{"compound": "Ga8O5(BO4)(BO3)3", "space_group": "Cm", "method": "HSE06 hybrid DFT", "calculated least direct gap [eV]": 4.84, "experimental value": "Ga8O5(BO4)(BO3)3 (C2/m): band gap 4.46 eV (powder, sol-gel synthesis)"}